DFT results

When Nb3VS12 [P1] is calculated with vdW-DF2 (remark: doubtful: it includes the strain energy of another functional's geometry), the mixing energy relative to NbS₃ and VS₃ in the P-1 structure is -2.291 meV/atom.